DFT-HSE06 gives an O vacancy near the interface of monoclinic HfO2(001) on amorphous SiO2 (2.0 Å into the amorphous SiO2 from interface 1) (remark: one site in one model; a nearby site is lower; a lower state of another sort isn't counted; this method missed its lab check) a height of the +2/0 charge-state transition level above the valence band maximum of monoclinic HfO₂ of 4.15 eV.